Simulation summary

| formula | space group | case | functional | result |
|---|---|---|---|---|
| Os<sub>2</sub>Zn<sub>2</sub>B | Cmcm | (010) slab | r2SCAN | work function φ 3.85 eV |
| Sr<sub>3</sub>Nb<sub>2</sub>O<sub>7</sub> | Cmcm | - | r2SCAN | crystallographic density D<sub>x</sub> 5.55 g cm⁻³; energy relative to competing phases 11 meV per atom; cohesive energy per atom 6.25 eV per atom; total DOS at the Fermi energy 0.22 per eV per atom |
| AgZn2BO4 | I-42m | - | HSEsol | average volume per atom 10.1 Å^3/atom |
| T2-MgAl<sub>2</sub>C<sub>2</sub> | - | - | derived from HSE06, and from the study of doping limits (r2SCAN, against HSE06's band edges) | width of the Fermi-level window between the doping limits 2.28 eV |
| Cs<sub>2</sub>NaVO<sub>4</sub> | P2<sub>1</sub>/m | - | r2SCAN | net magnetic moment μ 0.00 μB per atom |
| IrSb7Te16F48 | P1 | - | HSE06 | calculated band gap 0.64 eV |
| Ge<sub>3</sub>Te<sub>2</sub>S | P3m1 | - | r2SCAN+rVV10 | bulk elastic modulus 39 GPa |
| Mg5CdO6 | C2/m | - | r2SCAN+rVV10 | energy of the next band above the CBM at the same k-point, relative to the CBM 3.63 eV; minimum splitting between the top two valence bands near the VBM 0.41 eV; smallest principal effective mass of holes 0.68 m0; hole effective mass in the heaviest direction 6.18 m0; abs(E<sub>v</sub>↑ − E<sub>v</sub>↓) 0.00 eV; energy separation to the next band at the valence band maximum 0.64 eV |
| Mn<sub>5</sub>FeCo<sub>6</sub> | Cmmm | - | r2SCAN | crystallographic density D<sub>x</sub> 8.26 g cm⁻³; energy relative to competing phases 60 meV per atom; cohesive energy per atom 4.24 eV per atom; total DOS at the Fermi energy 0.71 per eV per atom |
| SrIrP | P213 | (210) surface | r2SCAN | surface energy 1.21 J/m2 |
| eulytine (bismuth orthosilicate) | - | neutral O monovacancy (V<sub>O</sub>), O-rich | r2SCAN | formation energy 4.96 eV |
| Zr2MoSi2 | P4/mbm | - | r2SCAN | crystallographic density D<sub>x</sub> 6.49 g cm⁻³; energy relative to competing phases 7 meV per atom; cohesive energy per atom 6.10 eV per atom; total DOS at the Fermi energy 0.31 per eV per atom |